First-principles data

1. AlGa₄In₂Sb₇ [R3m, no. 160]: r2SCAN cell parameter a 4.430 Å, lattice parameter c 76.00 Å, crystal density 5.353 g/cm³, mean nearest-neighbour (NN) spacing 2.681 Å, shortest In–neighbor distance in the first coordination shell 2.770 Å, largest In–ligand distance in the first coordination shell 2.832 Å
2. ordered Ti₀.₅Zr₀.₅N [P6̄m2, no. 187]: r2SCAN N(E) within ~0.2 eV of EF 0.280 states/eV per atom, average vF 4.176 10⁵ m/s
3. Ag₂AlH₅ [P4/mmm, no. 123]: PBEsol ΔEf 0.47 eV per atom
4. TeZr₂ [P6₃/mmc, no. 194], lattice parameters set to Ti₂Te values: PBEsol N(E) within ~0.2 eV of EF 0.440 states/eV per atom, VRH shear modulus G 48.77 GPa, E_Hill 135.1 GPa, second-order elastic constant C11 224.0 GPa, second-order elastic constant C12 158.8 GPa, second-order elastic constant C13 177.8 GPa
5. alpha-CrO₄Sr₂ [I4/mmm, no. 139], FM configuration: BLYP magnetic moment 0.28 Bohr magnetons per atom
6. FeHf₂V₃ [R3̄m, no. 166]: MACE-MPA-0 (machine-learned potential) (remark: without LO-TO splitting) ω_max(Γ) 234 cm^-1
7. Pd₄V₅W₃ [Imm2, no. 44]: PET-OMat-S (machine-learned potential) lowest zone-center optical phonon frequency (negative if imaginary) 59.32 cm^-1
8. Zn2SSe [R3m]: r2SCAN cell parameter a 3.907 Å, lattice parameter c 19.15 Å, crystal density 4.757 g/cm³, mean nearest-neighbour (NN) spacing 2.362 Å, shortest Zn–neighbor distance in the first coordination shell 2.328 Å, largest Zn–ligand distance in the first coordination shell 2.455 Å